With transition-state theory on HSE06-D3(BJ)//r²SCAN+rVV10, we obtain for the reaction Ru(tmm)(CO)3 → Ru(tmm)(CO)2* + CO (Ru(tmm)(CO)3 = tricarbonyl(trimethylenemethane)ruthenium) at a full inhibitor layer of methanesulfonic acid (bound by MeSO3H + NH2* → CH3SO3* + NH3; 3.4 per nm²), less one molecule per cell, on amorphous Si3N4, surface groups: 4.3 NH2/nm² + 4.3 NH/nm² (in-plane cell area 1.16 nm², pressure of the gas 10 Pa) (remark: not checked against measurements; an unconfirmed saddle; its edge-sharing tetrahedra may be unusually reactive; one patch of a glass that a learned potential made; the slab has a lower form; with estimated vibrations) a log10 of the rate constant from the adsorbed state in s⁻¹ at 250 °C of -5.3.

Calculations on the reaction CoCp(CO)2 → Co(C5H5)(CO)* + CO (CoCp(CO)2 = dicarbonyl(cyclopentadienyl)cobalt) on amorphous SiO2 with 4.1 OH per nm² (1.45 nm² cell, gas at 10 Pa) with transition-state theory on rev-vdW-DF2//r²SCAN+rVV10 (remark: this method missed its lab check on sticking probabilities; one patch of a glass that a learned potential made; the slab has a lower form; with estimated vibrations) yield a log10 of the rate constant from the adsorbed state in s⁻¹ at 250 °C of -7.6.

With transition-state theory on optB88-vdW//r²SCAN+rVV10, we obtain for the reaction HfCl4 → HfCl3* + Cl* at a full inhibitor layer of 2,2,6,6-tetramethyl-3,5-heptanedione (enol) (bound by Hthd + OH* → C11H19O2* + H2O; 1.7 per nm²) on a-HfO2 with an OH site density of 6.7 sites/nm² (in-plane cell area 1.19 nm², pressure of the gas 10 Pa) (remark: not checked against measurements; from a constrained structure, not a true saddle; one patch of a glass that a learned potential made; the top may be a constrained point on the way into the layer; with estimated vibrations) a log10 of the rate constant from the adsorbed state in s⁻¹ at 250 °C of -1.7.